DFT results

- an isolated pair of neutral Cr and Cu atoms, lowest electronic state found, head-on collision, by centre-of-mass energy: scalar-relativistic CCSD(T) (remark: not checked against measurements; less sure, as one determinant describes the pair poorly) minimum interatomic separation R_min in a collision at 1 eV 1.780 angstrom, minimum interatomic separation R_min in a collision at 3 eV 1.652 angstrom, minimum interatomic separation R_min in a collision at 10 eV 1.433 angstrom, minimum interatomic separation R_min in a collision at 30 eV 1.198 angstrom, minimum interatomic separation R_min in a collision at 100 eV 0.941 angstrom
- bare alpha-Al2O3 (0001), C atom (in C9H24HfN3; bonded to 3 H and C; 2.9 Å above the adsorbate-free surface's top heavy atom) of the adsorbed product of the step Hf(NEtMe)4 → Hf(NEtMe)3* + NEtMe*, adsorbed at an areal density of 0.73/nm²: r²SCAN on r²SCAN+rVV10 geometries (remark: the product may have lower forms) atoms-in-molecules (AIM) charge on C in the ground state 0.04 e, final-state partial charge on C from Bader analysis, including the charge of the core hole -1.09 e, Bader electrons gained by the adsorbate upon core-hole creation (overestimates the charge transfer) 0.11
- bare (0001) face of ruthenium, reaction Mo(NtBu)2(NMe2)2 → Mo(NtBu)(NMe2)2* + NtBu* (Mo(NtBu)2(NMe2)2 = bis(tert-butylimido)bis(dimethylamido)molybdenum), cell footprint 1.57 nm²: r²SCAN+rVV10 (remark: not checked against measurements; other bonds change too) reaction energy to the adsorbed products, relative to the separated reactants -5.53 eV
- organosilica glass (SiCOH) with equimolar CH3 and Si (model composition Si22C22O33H66), reaction Si-CH3 + HCl → Si-Cl + CH4 of one molecule with one Si-CH3 bond, averaged over 3 representative bonds: r²SCAN+rVV10 (remark: barely checked against measurements; the glass is a bond-switching model; probably about 0.2 eV too low, to judge by coupled cluster on molecules) transition-state energy relative to the gas-phase molecule and pristine glass 1.60 eV, activation energy relative to the molecule's lowest-energy state next to the bond 2.08 eV
- CF adsorbed on the clean RuAl(110) surface, molecularly adsorbed at 1.00 per nm²: vdW-DF2 (remark: at best metastable, as a reacted form is lower in r2SCAN+rVV10) d_min(C_ads-Ru_surf) 1.96 angstrom
- bare β-Si3N4(10-10), etch step CH3Cl(g) → CH3 (on 1 N) + Cl (on 1 Si), with the surface's N-Si parted (CH3Cl breaking its C-Cl bond), 1.32 nm² cell: r²SCAN+rVV10 (remark: charges from the smooth valence density) q_Bader(reacting N) at the TS -2.09 e, q_Bader(reacting Si) at the TS 3.06 e, q_Bader(reacting C) at the TS -0.09 e, q_Bader(reacting Cl) at the TS -0.58 e
- the second transition state in the aqueous cleavage of the Si-O bond of Si(OPO(OH)2)(OSiH3)2-OSiH3 (a cluster model of SiO2) by water, 3 further explicit waters, in pure water, associative path; at this point: H transfer: B3LYP-D4/C-PCM Si–O(leaving group) distance 1.682 angstrom, absolute value of the imaginary frequency 498 cm^-1
- amorphous In-Ga-Zn oxide (In:Ga:Zn = 3:2:1), O atom (bonded to 2 Ga and 1 Zn; 2.47 Å from the defect) at interstitial H (charge -1; as H on metal; nearest metals Ga at 1.8 Å, In at 2.0 Å, Zn at 2.4 Å, In at 2.5 Å and Ga at 2.8 Å): DFT-r2SCAN (remark: not checked against measurements; a learned potential made the glass; usually not the lowest form at this charge; includes a lasting rearrangement of the glass; without the cell's charged background, about 0.2 eV higher per unit of positive charge; with the core hole its sign may differ) initial-state O 1s core-level shift (CLS) from the mean O binding energy in the defect-free film -0.53 eV, initial-state O 1s core-level shift (CLS) from the same atom's binding energy in the pristine structure -0.15 eV